{"formula": "RaNiIO6", "sg": "P312, trigonal", "xc": "DFT-r2SCAN", "pressure coefficient of the band gap dE_g/dP [meV/GPa]": 0.1, "computed slope of E_g versus the natural logarithm of volume [eV]": 0.00, "computed volume deformation potential of the minimum direct band gap [eV]": -0.05, "volume dependence of the magnetic moment, ∂ln m/∂ln V": 0.42, "hydrostatic bulk modulus [GPa]": 92.5}
{"formula": "Cr2RuRh", "sg": "Pmmn, orthorhombic", "xc": "DFT-r2SCAN", "ΔE_f [eV atom⁻¹]": -0.02}
{"formula": "Cs2Cu2ThSe4", "sg": "C2/m, monoclinic", "xc": "DFT-HSE06", "computed minimum direct band gap [eV]": 1.61, "computed band-gap energy (incl. SOC) [eV]": 1.59, "computed SOC-corrected minimum direct gap [eV]": 1.59}
{"formula": "CuHgH2F8", "sg": "P-1", "xc": "r2SCAN+rVV10", "magnetization [T]": 0.029, "spin polarisation at the Fermi level [%]": -63}